{"compound": "La2CdZnBi2O2", "space_group": "P-4m2", "method": "hybrid DFT (HSE06)", "electron effective mass [electron masses]": 1.12}
{"compound": "NbCrN", "space_group": "P4/nmm", "system": "+1.6% biaxial strain in the (100) plane, other dimensions held", "method": "DFT (r2SCAN)", "theoretical band gap [eV]": 0.0}
{"compound": "Sc2OsAg", "space_group": "P4/mmm", "method": "hybrid DFT (HSE06)", "remark": "doubtful: it includes the strain energy of another functional's geometry", "formation energy [eV per atom]": -0.5}
{"compound": "Ti3AlC2", "space_group": "P63/mmc", "method": "vdW-DF-cx", "volume [Å³ per atom]": 13}